Simulation summary

Crystal, Case, Method, Remark, "Zn 1s binding energy shift in the initial-state approximation, relative to the Zn mean in the pristine film [eV]", "Zn 1s binding energy shift without final-state effects, relative to the same atom in the absence of the defect [eV]"
amorphous 2:1:1 indium-gallium-zinc oxide, "Zn atom (bonded to 4 O; 2.17 Å from the defect) at an O vacancy with one H 2.6 Å away (charge -1; as H on metal; the missing O was bonded to 1 In, 1 Ga and 2 Zn; the metals nearest to the vacant site are Ga at 1.6 Å, In at 1.7 Å, Zn at 2.2 Å, Zn at 2.3 Å and Zn at 3.6 Å)", DFT (r2SCAN), "not checked against measurements; a learned potential made the glass; metals trap two of the electrons, and in HSE06 such forms are almost never as stable as charge +1; without the cell's charged background, about 0.2 eV higher per unit of positive charge; with the core hole its sign may differ", 0.47, 0.41
a-GaZnO (Ga:Zn = 1:5), "Zn atom (with a share of the trapped electrons; neighbours O at 1.96, 2.05 and 2.19 Å; nearest metal Zn at 2.64 Å; 1.65 Å from the defect) at an O vacancy (charge 0; the missing O was bonded to 4 Zn; nearest metals Zn at 1.6 Å, Zn at 1.7 Å, Zn at 1.7 Å, Zn at 2.0 Å and Zn at 3.1 Å)", DFT (r2SCAN), not checked against measurements; a learned potential made the glass; with the core hole its sign may differ, 1.44, 1.02
a-GaZnO (Ga:Zn = 2:1), "Zn atom (bonded to 4 O; 3.78 Å from the defect) at an O vacancy holding one H (charge +1; as H on metal; the missing O was bonded to 3 Ga; nearest metals Ga at 1.6 Å, Ga at 2.7 Å, Ga at 3.2 Å, Ga at 3.4 Å and Zn at 3.4 Å)", DFT (r2SCAN), "not checked against measurements; a learned potential made the glass; without the cell's charged background, about 0.2 eV higher per unit of positive charge; with the core hole its sign may differ", -0.30, -0.03
a-GaZnO (Ga:Zn = 1:1), "Zn atom (bonded to 4 O; 3.85 Å from the defect) at an O vacancy (charge +2; the missing O was bonded to 2 Ga and 1 Zn; nearest metals Zn at 1.5 Å, Ga at 2.1 Å, Ga at 2.9 Å, Zn at 3.1 Å and Ga at 3.3 Å)", DFT (r2SCAN), "not checked against measurements; a learned potential made the glass; includes a lasting rearrangement of the glass; without the cell's charged background, about 0.2 eV higher per unit of positive charge; with the core hole its sign may differ", 1.11, 0.06
a-InZnO (In:Zn = 1:3), "Zn atom (bonded to 4 O; 3.66 Å from the defect) at interstitial H (charge -1; as a hydroxyl; nearest metals Zn at 2.3 Å, Zn at 2.5 Å, Zn at 2.7 Å, In at 2.7 Å and In at 2.7 Å)", DFT (r2SCAN), "not checked against measurements; a learned potential made the glass; it may ionize in a larger cell; metals trap two of the electrons, and in HSE06 such forms are almost never as stable as charge +1; without the cell's charged background, about 0.2 eV higher per unit of positive charge; with the core hole its sign may differ", -0.34, -0.04
amorphous form of InGaZnO4, "Zn atom (bonded to 4 O; 3.57 Å from the defect) at an O vacancy with one H 2.6 Å away (charge -1; as H on metal; the missing O was bonded to 1 In, 1 Ga and 1 Zn; the metals nearest to the vacant site are In at 1.5 Å, Ga at 1.6 Å, Ga at 2.6 Å, Ga at 3.5 Å and Ga at 3.6 Å)", DFT (r2SCAN), "not checked against measurements; a learned potential made the glass; the structure isn't a minimum in HSE06; metals trap two of the electrons, and in HSE06 such forms are almost never as stable as charge +1; without the cell's charged background, about 0.2 eV higher per unit of positive charge; with the core hole its sign may differ", -0.12, -0.12
a-GaZnO (Ga:Zn = 5:1), "Zn atom (bonded to 4 O; 3.95 Å from the defect) at interstitial H (charge -1; as a hydroxyl; nearest metals Ga at 2.5 Å, Ga at 2.5 Å, Ga at 2.5 Å, Zn at 2.6 Å and Ga at 3.2 Å)", DFT (r2SCAN), "not checked against measurements; a learned potential made the glass; metals trap two of the electrons; without the cell's charged background, about 0.2 eV higher per unit of positive charge; with the core hole its sign may differ", -0.51, -0.01
amorphous 4:1:1 indium-gallium-zinc oxide, "Zn atom (bonded to 4 O; 3.97 Å from the defect) at interstitial H (charge -1; as H on metal; nearest metals Zn at 1.8 Å, In at 1.8 Å, Zn at 3.2 Å, Ga at 3.4 Å and Ga at 3.7 Å)", DFT (r2SCAN), "not checked against measurements; a learned potential made the glass; usually not the lowest form at this charge; includes a lasting rearrangement of the glass; without the cell's charged background, about 0.2 eV higher per unit of positive charge; with the core hole its sign may differ", 0.30, 0.01